DFT results

According to r2SCAN on HSE06 geometries, W on Ga's site in beta-Ga2O3 in C2/m (charge +2, spin 1/2, on the Ga site with 6 O at a mean 2.00 Å, about Cs symmetry, nucleus: O with 3 Ga at 1.91 to 2.12 Å and 1 W at 2.07 Å, 2.07 Å from the atom with the most spin, mean of 2 alike) (remark: in a test radical the isotropic part was over 25% off the all-electron value) has an isotropic part of the ¹⁷O hyperfine tensor of -5.55 MHz and an A_dip(¹⁷O) (A∥ = A_iso + 2A_dip) of -3.64 MHz.
At the rev-vdW-DF2 with HSE06 band edges level, Ge-site Zr (Zr_Ge) in ordered Ge0.25Si0.75 in P-4m2 (atomically ordered alloy, each species in equilibrium with its pure elemental phase) (remark: not checked against measurements) shows a defect formation energy with EF halfway between the VBM and CBM of 2.09 eV and a favoured charge state with the Fermi energy at the middle of the band gap of 0.00 e.
At the scalar-relativistic r2SCAN level, an isolated pair of neutral Cs and W atoms (lowest electronic state found) shows an E(next) − E(lowest) for the electron configurations found at R = 1.5 Å of 0.50 eV, an E(next) − E(lowest) for the electron configurations found at R = 1.6 Å of 0.21 eV, an E(next) − E(lowest) for the electron configurations found at R = 1.8 Å of 0.30 eV, an E(next) − E(lowest) for the electron configurations found at R = 2 Å of 0.20 eV, an E(next) − E(lowest) for the electron configurations found at R = 2.2 Å of 0.64 eV and an E(next) − E(lowest) for the electron configurations found at R = 2.4 Å of 0.76 eV.
According to r2SCAN+rVV10, HF adsorbed on H-terminated Ge(111), with one H on each top Ge atom (molecular adsorption, coverage 0.80 nm⁻²) (remark: not checked against measurements) has an adsorption energy, negative when adsorption is favourable of -0.16 eV.
At the r2SCAN+rVV10 level, one triplet O2 molecule in hydrogenated amorphous Si network (H12Si108) in which 10% of the atoms are H (static, min.-energy site, 1 cell, d(center–nearest atom) = 2.22 Å in pristine glass, min. contact d(O···H) = 2.35 Å) (remark: a learned potential made the glass; the search can miss sites where the gas takes an electron or reacts; for the intact gas, which may also react with the glass) shows a highest harmonic eigenfrequency of the guest with the glass immobilised of 1450 1/cm, an ω_harm of the guest (2nd highest mode, fixed host) of 170 1/cm, a rigid-host harmonic frequency ω of guest mode 3 (in descending order of frequency) of 130 1/cm, a harmonic vibrational frequency of the guest's 4th highest mode with the glass atoms frozen of 100 1/cm, a harmonic vibrational frequency of the guest's 5th highest mode with the glass atoms frozen of 80 1/cm and a harmonic vibrational frequency of the guest's 6th highest mode with the glass atoms frozen of 60 1/cm.
At the HSE06 hybrid DFT level, an As vacancy (V_As) in cubic GaAs (charge 0, spin 1/2, about Cs symmetry, nucleus: Ga with 3 As at 2.50 to 2.63 Å and 1 Ga at 2.90 Å, 3.59 Å from the atom with the most spin, mean of 2 alike) (remark: this charge is never the stable one; the isotropic part lacks core polarization) shows an A_iso(⁶⁹Ga) of 252 MHz and a dipolar hyperfine coupling T(⁶⁹Ga) (A∥ = A_iso + 2T) of 8.78 MHz.
At the B2GP-PLYP-D3(BJ)//ωB97X-D3(BJ) level, the WI2⁺ + O + 2e⁻ channel in electron ionization of gaseous WOI2 (remark: not checked against measurements) shows a thermochemical threshold at 0 K of 15.44 eV.
At the DFT (PBEsol) level, a substrate-free layer, 0.8 nm thick, parallel to the (110) plane of CoAl in Pm-3m (4 atomic layers thick, top surface covered by an ordered hydrogen overlayer at 8.9 atoms nm⁻²) (remark: not checked against measurements) shows an adsorption energy per H atom relative to ½ H2 (negative = bound, no ZPE) of -0.92 eV.
According to rev-vdW-DF2//r2SCAN+rVV10, SnCl4 adsorbed on amorphous Si3N4 with 4.3×10¹⁴ cm⁻² NH2 and 4.3×10¹⁴ cm⁻² NH (in-plane cell area 1.16 nm²) (remark: not checked against measurements; one patch of a glass that a learned potential made; the slab has a lower form) has an energy of molecular adsorption, with negative values meaning bound of -1.39 eV.
According to optB88-vdW on rev-vdW-DF2 geometries, an ordered monolayer of the amine C8H19N (R-NH2 → RNH2*, R = octyl) on adsorbate-free Co(0001) surface (1-molecule cell, 3.81 molecules/nm²) (remark: not checked against measurements; noisy by about 0.05 eV) has a φ (uncoated substrate) of 5.23 eV.
At the transition-state theory on r2SCAN+rVV10 level, the reaction O-H* + MoO2Br2 → O-MoO2Br* + HBr on amorphous Al2O3 surface bearing 7.2 OH groups per nm² (1.11 nm² supercell, gas pressure 10 Pa) (remark: this method missed its lab check on sticking probabilities; one patch of a glass that a learned potential made; other bonds change too; the slab has a lower form) shows a lg(k_rev/s⁻¹), T = 250 °C of 8.7 and a log10 of the reaction probability per impingement at T = 250 °C of 0.0.
At the r2SCAN meta-GGA level, Cl at the Cu/SiO2 coincidence phase boundary, (111) plane of Cu against the O-terminated (0001) plane of α-quartz SiO2 (solute coverage 1 atom per 0.66 nm², 4:1 coincidence cell, 0° rotation, SiO2 strained 2.8% and 2.8%) (remark: not checked against measurements; an idealized interface, with no sites tried inside the SiO2; the conductor would break within itself first; the bare oxygen-rich face may have a lower form) shows an E_seg^FS, solute from a bulk substitutional site in Cu to the Cu fracture surface (negative = binding) of -5.00 eV.
According to r2SCAN on HSE06 geometries, Mg on In's site in bixbyite In2O3 in Ia-3 (charge 0, spin 1/2, on the In site with 6 O at a mean 2.19 Å, about C2 symmetry, nucleus: In with 6 O at 2.17 to 2.23 Å, 4.74 Å from the atom with the most spin, mean of 2 alike) (remark: a lower, rearranged state exists; the isotropic part lacks core polarization) has an isotropic part of the ¹¹⁵In hyperfine interaction of -11.1 MHz and a b(¹¹⁵In) (A∥ = a + 2b) of 0.33 MHz.
According to r2SCAN + Landauer transport, C impurity at an interstitial site in the Σ75 asymmetric GB of fcc Rh, θ = 52.2°, (3 -4 0)/(2 -11 10) (MLIP stability rank 17/141 (rank 1 most stable), solute coverage 0.92 atoms/nm²) (remark: this method missed its lab check on pure metals' clean boundaries) has an added area-specific resistance vs. the undoped boundary of 0.008 fΩ m², an area-specific resistance of 0.422 fΩ m², a mean probability of electron backscattering into the (3 -4 0) grain for incidence from that grain of 49.8 %, a mean probability of electron backscattering into the (2 -11 10) grain for incidence from that grain of 49.3 % and a Landauer–Büttiker conductance per unit area of 1.174 ×10¹⁵ S/m².
At the rev-vdW-DF2 level, Zr(NMe2)4 adsorbed on bare CoSi2(111), ending in a Si-Co-Si trilayer (molecular adsorption, coverage 0.91 nm⁻²) (remark: not checked against measurements) shows an adsorption energy, negative when adsorption is favourable of -3.59 eV.
According to HSE06-D3//r2SCAN+rVV10, WCl6 adsorption on Si(100)-2×1 with a single Cl on each atom of every dimer (molecular adsorption, coverage 0.85 nm⁻²) (remark: not checked against measurements) has an adsorption energy, negative when adsorption is favourable of -0.46 eV.